First-principles data

At the WC level, a (100) slab of tetragonal V₅Al₃ (space group I4̄m2) (d_slab = 5.5 Å) shows a work function of 4.15 eV.

At the OFR2 level, Ti2Ir13Rh (space group Cm) (close pair) shows a density of states N(E) averaged over approximately EF ± 0.4 eV of 0.763 states/eV per atom.

At the DFT-PBEsol level, the (100) surface of GaAlNAs (space group Pmn21) (13.9 Å film) shows an average nearest-neighbour interatomic distance of 2.041 angstrom, an extent of the slab's atomic coordinates along the surface normal of 13.45 angstrom and a shortest nearest-neighbor distance of 1.809 angstrom.

According to hybrid DFT (HSE06), monoclinic ordered CdS₀.₆Se₀.₄ (space group Cm) has a calculated largest energy gap near the Fermi level of 1.709 eV and a calculated E_gap (HOMO-LUMO) of 1.709 eV.

At the DFT (r2SCAN) level, orthorhombic Hf₃MnN (space group Cmcm) shows an average volume per atom of 15.5 Å³ per atom.

According to DFT (r2SCAN), a (010) slab of monoclinic ordered InAs₀.₂₅Sb₀.₇₅ (space group C2/m) (d_slab = 10.4 Å) has a work function of 4.56 eV.

According to BEEF-vdW, trigonal LaScCuNi₃ (space group P3m1) has an average volume per atom of 17.6 Å³ per atom.

At the DFT (r2SCAN) level, a (101̄0) slab of trigonal Ta₂Nb (space group P3̄m1) (d_slab = 12.0 Å) shows an absorbed-to-incident intensity ratio I_abs/I0 at 589 nm (free-standing film) of 20.75 % and an absorbed-to-incident intensity ratio I_abs/I0 at 193 nm (free-standing film) of 21.79 %.

According to DFT (LDA), rock-salt CrN (space group Fm-3m) (remark: not the ground state; doubtful: it includes the strain energy of another functional's geometry) has a formation energy from the elements of -0.50 eV/atom. In experiments on it, the formation enthalpy is -121 kJ/mol (298 K).

At the hybrid DFT (HSE06) level, monoclinic GeSbTe₃ (space group P2₁/m) shows a calculated electronic band gap of 0.00 eV.

At the DFT-PBEsol level, a (111) slab of cubic Tl₂ReCl₆ (space group Fm3̄m) (d_slab = 11.2 Å) (remark: not the ground state) shows a largest atomic spin magnetic moment of 1.863 μB.

At the DFT (r2SCAN) level, Pt2PdCu3 (space group P4/mmm) shows a lattice parameter a of 2.752 angstrom and a unit-cell edge length c of 10.62 angstrom.

At the TM level, a neutral P-on-Sb antisite defect (P_{Sb}) in tetragonal ordered In₀.₂₅Ga₀.₇₅P₀.₅Sb₀.₅ (space group P4̄m2) (32-atom supercell, referenced to the pure elements) (remark: doubtful: it includes the strain energy of another functional's geometry) shows a formation energy of -0.31 eV.

At the DFT (r2SCAN) level, the (111) surface of RuIr3 (space group Pm-3m) (4.4 Å film) shows an average nearest-neighbour interatomic distance of 2.600 angstrom, an extent of the slab's atomic coordinates along the surface normal of 2.098 angstrom and a shortest nearest-neighbor distance of 2.600 angstrom.

According to rVV10, an isolated sheet of monoclinic NbVS₅ (space group P2₁/m) (layer count 2) has a work function of 5.01 eV.

At the DFT-PBEsol level, cubic KHgTlTe (space group F4̄3m) shows a lowest Γ-point phonon frequency excluding acoustic modes (imaginary reported as negative) of 38.60 1/cm and a ne − no of 0.000.

At the hybrid DFT (HSE06) level, tetragonal LaRuFeP₂ (space group I4̄m2) shows a calculated electronic band gap of 0.00 eV.

At the DFT-PBEsol level, a (101̄0) slab of trigonal Sc₂Rh₃Ga (space group P3̄m1) (d_slab = 3.8 Å) shows a density of states N(E) averaged over approximately EF ± 0.2 eV of 0.440 states/eV per atom.

At the MVS level, a (100) slab of tetragonal ZrCu₂Si₂ (space group I4/mmm) (d_slab = 11.2 Å) shows a work function of 4.78 eV.

According to hybrid DFT (HSE06), a (110) slab of monoclinic K₂PuCl₆ (space group C2/m) (d_slab = 11.7 Å) has a calculated electronic band gap of 3.04 eV.

At the DFT (LDA) level, monoclinic BiAs₇Se₁₂ (space group Pm) shows a calculated electronic band gap of 0.53 eV.

According to hybrid DFT (HSE06), the (010) surface of Hf2N2Se (space group Immm) (12.3 Å film) has a surface formation energy of 0.99 J/m2.

According to DFT (r2SCAN), a (100) slab of orthorhombic CsBeF₃ (space group P2₁2₁2₁) (d_slab = 4.8 Å) has a calculated electronic band gap of 7.43 eV.

At the r2SCAN-L level, tetragonal NpOs₂Si₂ (space group I4/mmm) shows a density of states N(E) averaged over approximately EF ± 0.2 eV of 0.683 states/eV per atom, an electron spin polarization in an energy window around EF of 18.09 % and a largest atomic spin magnetic moment of 3.497 μB.

At the MS1 level, trigonal ordered W₀.₅Mo₀.₅S₁.₂₅Te₀.₇₅ (space group P3m1) shows a calculated E_gap (HOMO-LUMO) of 0.062 eV.

At the DFT (LDA) level, monoclinic Hf₂TiTe₆ (space group C2/m) (remark: doubtful: it includes the strain energy of another functional's geometry) shows a formation energy from the elements of -0.73 eV/atom.

At the Hartree-Fock level, B substituting for C in HgCoC4N4Se4 (space group I-4) (12.5% B) shows a cell spin magnetic moment of 7 μB and a largest atomic spin magnetic moment of 3.540 μB.

At the DFT (r2SCAN) level, the (10-10) surface of Zr2AgZn6 (space group P6/mmm) (13.1 Å film) shows a surface formation energy of 1.74 J/m2.

At the r2SCAN+SOC level, Sn replacing Al (Sn_{Al}) (next to 4 Al and 8 Pt) in monoclinic Pt₄CuAl₃ (space group C2/m) (1-in-12 replacement) shows a density of states N(E) averaged over approximately EF ± 0.4 eV of 0.263 states/eV per atom.

At the r2SCAN+SOC level, Ca replacing Sr (Ca_{Sr}) in orthorhombic SrMgInAl₂ (space group Imm2) (1-in-9 replacement) shows a density of states N(E) averaged over approximately EF ± 0.4 eV of 0.265 states/eV per atom.

According to v2-sregTM, Ga6N5As (space group Cm) has a density of states N(E) averaged over approximately EF ± 0.4 eV of 0.038 states/eV per atom.

According to SOGGA11, the neutral W vacancy (V_{W}) (site 3 of 3) in tetragonal TaW₇ (space group P4̄m2) (32 atoms per supercell) has a density of states N(E) averaged over approximately EF ± 0.4 eV of 0.592 states/eV per atom.